Computed values

Within r2SCAN+D4, ordered Cd0.25Hg0.75Se0.5S0.5 (No. 35) (remark: doubtful: it includes the strain energy of another functional's geometry) is found to have a ΔEf of -0.4 eV/atom.
Within PET-OMat-S (machine-learned potential), MgScCu2 (No. 194) is found to have an elastic stiffness coefficient c44 of 25.88 GPa, a νH of 0.337, a longitudinal acoustic velocity (polycrystalline average) of 4.870 km/s, an isotropic aggregate VS of 2.416 km/s and a ΘD (elastic) of 315.0 K.